IrCr2PO8 in #65 / r2SCAN meta-GGA (remark: doubtful) / magnetic moment: 0.33 μB per atom
RbSeO2F in #11, -1.6% biaxial strain in the (001) plane / r2SCAN meta-GGA / computed min. direct gap: 3.819 eV